Calculated properties

RPBE//r²SCAN+rVV10 run on initially bare cubic TaN(100), after adsorbing 7.8 Cl per nm², reaction HCl(g) → Cl(surface) + 1/2 H2(g), 0.77 nm² cell (remark: not checked against measurements; r2SCAN+rVV10's magnetism here may be an artefact; the starting surface has a lower form) finished: mean reaction energy between zero coverage and this coverage = -1.17 eV
PBE0-D3(BJ)/SMD//B3LYP-D4 run on oxidative attack of peracetic acid on the Ge–Si bond of Ge(SiH3)2F–SiH3 (a cluster mimicking SiGe) in aqueous medium, 3 extra explicit H2O, [etchant] = 1 M, multistep oxidation pathway (remark: this method missed its lab check; ωB97M-V's barriers for Ge and SiGe are far above those from measured etch rates) finished: overall free-energy barrier ΔG‡ (25 °C, largest climb from the reactants or any earlier minimum) = 72.5 kJ mol⁻¹, decadic logarithm of the Eyring–Polanyi rate per bond in s⁻¹ at 25 °C with etchant at 1 mol dm⁻³ = 0.1
DFT-LDA run on B-doped monoclinic Hf0.5Zr0.5O2 (P21/c) with B on 12.5% of cation sites and charge-compensating vacancies on 3.12% of O sites, zero pressure, one Hf14Zr14B4O62 SQS (remark: not checked against measurements) finished: ε∞ (mean) = 4.79
rev-vdW-DF2 run on surface-bound CNH on silicon-terminated Mo3Si(110) (remark: this method missed its lab check) finished: formation energy relative to CH4(g), NH3(g) and H2(g) = 2.07 eV
r²SCAN run on low-density a-InGaZnO4 model with ρ = 5.53 g·cm⁻³, O atom (bonded to 1 In and 2 Ga at 1.85 to 2.16 Å), melt-quench model no. 2, without defects (remark: such values missed their lab check; a learned potential made the glass) finished: ¹⁷O QCC (C_Q) = 4.16 MHz, EFG asymmetry parameter η = 0.65
r²SCAN run on α-CaF2, Ta replacing Ca (Ta_Ca) (remark: this charge state isn't settled) finished: minimum Ta–F interatomic distance in charge state +3 = 2.00 Å, off-center displacement of Ta (charge state +3) = 0.03 Å, minimum Ta–F interatomic distance in charge state +2 = 2.08 Å, off-center displacement of Ta (charge state +2) = 0.01 Å, minimum Ta–F interatomic distance in charge state +1 = 2.22 Å, off-center displacement of Ta (charge state +1) = 0.00 Å
r²SCAN+rVV10 run on OH-terminated α-cristobalite SiO2(101) bearing 4.9 single Si–OH groups per square nanometer, surface O atom (bonded to H and Si, and to Hf of the adsorbate; donating an H bond to O; 0.1 Å below the adsorbate-free surface's top heavy atom) beside the adsorbed product of the step O-H* + HfBr4 → O-HfBr3* + HBr, adsorbed at an areal density of 0.61/nm² (remark: the product may have lower forms) finished: d(O–H) = 0.98 Å, d(O–Si) = 1.68 Å, O–Hf bond length to the adsorbate = 2.34 Å, donated H-bond length (H···O) = 2.11 Å
r²SCAN-D4//ωB97X-D3(BJ) run on gas-phase dissociative electron attachment e⁻ + BMe2(iPr) → BMe2 + iPr⁻ (remark: not checked against measurements) finished: thermochemical reaction threshold ΔE(0 K) = 4.10 eV
optB88-vdW//rev-vdW-DF2 run on the reaction AlBr2* → AlBr* + Br* on Al-terminated Al3Ta(110) (remark: the same calculation in rev-vdW-DF2 missed its lab check) finished: activation barrier relative to the adsorbed reactant = 0.58 eV
r²SCAN+rVV10 run on layered hexagonal (held flat) Zn0.67Mg0.33O with uncompensated vacancies on 6.25% of the O sites, zero pressure, one Zn32Mg16O45 SQS (remark: not checked against measurements) finished: a lattice parameter = 3.400 Å, c = 4.354 Å
scalar-relativistic CCSD(T) run on free pair of neutral gallium and tungsten atoms, energy: CM frame, scattering: classical, potential: repulsive part, state: lowest found (remark: not checked against measurements; less sure, as one determinant describes the pair poorly) finished: momentum-transfer cross section at 100 eV = 4.49 Å²
RPBE//rev-vdW-DF2 run on OH adsorbed on Rh(111) precovered with 11.9 O per nm², 1.01 nm² cell (remark: the same calculation in rev-vdW-DF2 missed its lab check on clean surfaces) finished: formation energy referenced to gas-phase H2O and H2 = 1.27 eV, shift in adsorption energy vs. the clean surface (positive if weaker) = 0.73 eV